hexagonal Pt6TiSi2 (P-6, hexagonal), -3% biaxial strain in the (0001) plane, other dimensions held by PET-OMat-S (machine-learned potential) → total energy per atom referenced to zero strain 43.95 meV atom⁻¹, mean biaxial stress (tension positive) -16.81 GPa
orthorhombic BaZnOS (Cmcm, orthorhombic), +1.2% biaxial strain in the (100) plane by CHGNet 0.3.0 (machine-learned potential) → total energy per atom referenced to zero strain 1.283 meV atom⁻¹, mean biaxial stress (tension positive) 0.796 GPa
monoclinic Co5PdNi (Cm, monoclinic), +2% biaxial strain in the (001) plane, other dimensions held by DFT (PBE) (remark: doubtful) → total energy per atom referenced to zero strain 12.03 meV atom⁻¹
tetragonal WMoO6 (P4cc, tetragonal), -2.4% biaxial strain in the (001) plane, other dimensions held by DFT-LDA → total energy per atom referenced to zero strain 13.91 meV atom⁻¹, mean biaxial stress (tension positive) -8.093 GPa
rhombohedral LiScF4 (R-3m, rhombohedral), +3% shear strain between [0001] and [1-100] by PET-OMat-S (machine-learned potential) → total energy per atom referenced to zero strain 0.955 meV atom⁻¹, shear stress τ 0.936 GPa
ZrPCl (P3m1), +2.4% biaxial strain in the (0001) plane by DFT-LDA → total energy per atom referenced to zero strain 9.946 meV atom⁻¹, mean biaxial stress (tension positive) 2.899 GPa
orthorhombic Mg2ZnO3 (Immm, orthorhombic), -2.4% biaxial strain in the (010) plane, other dimensions held by PET-OMAD-S (machine-learned potential) → total energy per atom referenced to zero strain 15.06 meV atom⁻¹, mean biaxial stress (tension positive) -11.16 GPa
orthorhombic BaSrHf2O6 (Imm2, orthorhombic), +1.12% shear strain between [100] and [010] by DFT (PBEsol) → total energy per atom referenced to zero strain 0.507 meV atom⁻¹, shear stress τ 0.980 GPa
zinc-blende AlP, +1% biaxial strain in the (110) plane by GFN1-xTB (tight binding) → total energy per atom referenced to zero strain 1.817 meV atom⁻¹, mean biaxial stress (tension positive) 1.335 GPa
orthorhombic Fe2PtNi5 (Pmmm, orthorhombic), -3.6% biaxial strain in the (100) plane, other dimensions held by EAM (force field) → total energy per atom referenced to zero strain 37.88 meV atom⁻¹, mean biaxial stress (tension positive) -16.34 GPa
monoclinic Co2AlBi (P2_1, monoclinic), +1% uniaxial strain along [010], other dimensions held by DFT (PBE) → total energy per atom referenced to zero strain 0.872 meV atom⁻¹, tension-positive uniaxial stress 1.862 GPa
orthorhombic InGa3N4 (Amm2, orthorhombic), -0.5% biaxial strain in the (010) plane by PET-OMat-S+D3(BJ) (machine-learned potential) → total energy per atom referenced to zero strain 0.612 meV atom⁻¹, mean biaxial stress (tension positive) -1.613 GPa